With DFT (r2SCAN), we obtain for MgRh6Cu (C2/m) a C46 of -1.5 GPa.

Calculations on Sc3Hf2TiN6 (C2/m) with DFT (r2SCAN) yield a C11 of 486 GPa, a C12 of 118 GPa, a C13 of 119 GPa, a C22 of 495 GPa, a C23 of 126 GPa and a C33 of 486 GPa.

With DFT (r2SCAN), we obtain for SrAg₂HfF₈ (Pmmm) a C44 of 15.9 GPa, a C55 of 28.3 GPa and a C66 of 13.6 GPa.

Calculations on Sc₂Zr₃C₄ (C2/m) with DFT (r2SCAN) yield a C44 of 107 GPa, a C55 of 106 GPa, a C66 of 134 GPa, a C15 of 1.9 GPa, a C25 of 6.5 GPa and a C35 of 6.7 GPa.

Calculations on CsCuZrS₃ (Cmcm) with DFT (r2SCAN) yield a C44 of 19.1 GPa, a C55 of 32.7 GPa and a C66 of 19.3 GPa.

Calculations on LiSrGe₂ (Pnma) with DFT (r2SCAN) yield a C11 of 106 GPa, a C12 of 27.2 GPa, a C13 of 17.0 GPa, a C22 of 79.8 GPa, a C23 of 10.9 GPa and a C33 of 92.9 GPa.

With DFT (r2SCAN), we obtain for ZrCu₂P₂ (Cmcm) a C44 of 71.0 GPa, a C55 of 93.4 GPa and a C66 of 72.2 GPa.

Calculations on Y₃Zn (P4/mmm) with DFT (r2SCAN) yield a C11 of 84.4 GPa, a C12 of 25.1 GPa, a C13 of 30.3 GPa, a C33 of 66.3 GPa, a C44 of 31.5 GPa and a C66 of 24.4 GPa.

With DFT (r2SCAN), we obtain for CaLa₂HfO₆ (P2₁/c) a C11 of 245 GPa, a C12 of 112 GPa, a C13 of 95.4 GPa, a C22 of 242 GPa, a C23 of 94.7 GPa and a C33 of 198 GPa.

With DFT (r2SCAN), we obtain for ZrNi₂Ir (P4/mmm) a C11 of 332 GPa, a C12 of 188 GPa, a C13 of 156 GPa, a C33 of 271 GPa, a C44 of 130 GPa and a C66 of 124 GPa.

With DFT (r2SCAN), we obtain for CeIr2Ge2 (P4/nmm) a C11 of 238 GPa, a C12 of 107 GPa, a C13 of 123 GPa, a C33 of 250 GPa, a C44 of 65.0 GPa and a C66 of 54.2 GPa.

With DFT (r2SCAN), we obtain for Sc₄PdGa₃ (Pmm2) a C44 of 62.6 GPa, a C55 of 30.0 GPa and a C66 of 88.6 GPa.

Calculations on LaSc₂Ag₂ (P4/mbm) with DFT (r2SCAN) yield a C11 of 89.1 GPa, a C12 of 62.3 GPa, a C13 of 41.4 GPa, a C33 of 117 GPa, a C44 of 33.4 GPa and a C66 of 16.0 GPa.

With r2SCAN+U+rVV10, we obtain for KFeH₄P₄O₁₄ (P1̄) a C44 of 35.4 GPa, a C55 of 42.6 GPa, a C66 of 23.7 GPa, a C14 of 5.8 GPa, a C15 of -14.9 GPa and a C16 of -8.3 GPa.

With r2SCAN+rVV10, we obtain for ordered Ba₁.₅Sr₀.₅Ni (C2/m) a C11 of 21.2 GPa, a C12 of 5.7 GPa, a C13 of 8.7 GPa, a C22 of 40.2 GPa, a C23 of 4.3 GPa and a C33 of 21.0 GPa.

With r2SCAN+rVV10, we obtain for SiSeS (Ima2) a C44 of 10.4 GPa, a C55 of 5.6 GPa and a C66 of 1.4 GPa.